DFT results

r²SCAN run on marcasite FeS2, under 8 GPa pressure finished: largest S–ligand distance in the first coordination shell = 2.214 Å, (V − V_0)/V_0 = -4.479 %
r²SCAN run on Cd2Be2S3Se (#38) finished: largest S–ligand distance in the first coordination shell = 2.175 Å
r²SCAN run on Ag2CdSnSTe3 (Cm), -3% uniaxial strain along [010] finished: largest S–ligand distance in the first coordination shell = 2.595 Å, average transverse strain = 1.056 %
r²SCAN+D3(BJ) run on SnWMoS6 (#8), [010] axis strained uniaxially by +2% finished: largest S–ligand distance in the first coordination shell = 2.627 Å, average transverse strain = -0.360 %
r²SCAN+rVV10 run on FeC2N2S2 (#12), [100] axis strained uniaxially by -0.75% (remark: not the ground state) finished: largest S–ligand distance in the first coordination shell = 1.640 Å, average transverse strain = 0.200 %
r²SCAN run on Pb2Hg4Se3S3 (P1) finished: largest S–ligand distance in the first coordination shell = 3.042 Å
HSE06+D3 run on S (#63), under 8 GPa pressure finished: largest S–ligand distance in the first coordination shell = 1.848 Å, (V − V_0)/V_0 = -27.78 %
HSE run on CsPSSe2 (#71), [100] axis strained uniaxially by +0.8% finished: largest S–ligand distance in the first coordination shell = 2.140 Å, average transverse strain = -0.109 %